Compound; Symmetry; Theory; Wavenumber of the lowest-lying optical phonon at the Brillouin zone centre (negative if imaginary) [cm-1]
O₂W; P6₃/mmc; rev-vdW-DF2; 20.41